Simulation summary

amorphous SiO2 surface at a coverage of 4.1 OH per nm², O atom (in Cl2MoO; bonded to Mo) of the adsorbed product of the step O-H* + O-MoOCl3* → (O)2MoOCl2* + HCl (earlier: MoOCl4 binds at O-H and loses Cl as HCl), adsorption density 0.69 nm⁻² by HSE06 ΔSCF on r²SCAN+rVV10 geometries (remark: its lab check passed, but had no case like this; one small patch, and a learned potential made the glass; the surface is metastable, as it has a lower form; the product may have lower forms) => O 1s BE (vs. E_vac of the adsorbate-free surface, one-point calibration to experiment) 538.30 eV, O 1s BE shift from the substrate signal 0.13 eV